Simulation summary

We ran HSE06 on a substitutional Re impurity at the Hf site in HfZrO4 in P-1 (ordered alloy) and found that its d_min(Re–O), q = +3 is 1.80 angstrom, its displacement of Re from the lattice site in charge state +3 is 0.03 angstrom, its d_min(Re–O), q = +2 is 1.84 angstrom, its displacement of Re from the lattice site in charge state +2 is 0.05 angstrom, its d_min(Re–O), q = +1 is 1.94 angstrom and its displacement of Re from the lattice site in charge state +1 is 0.04 angstrom.